With DFT (PBEsol), we obtain for a (10-10)-oriented Ca3Ge2In3Ni surface (P-62m, hexagonal) (film thickness 6.3 Å) a surface energy γ of 1.0 J/m2.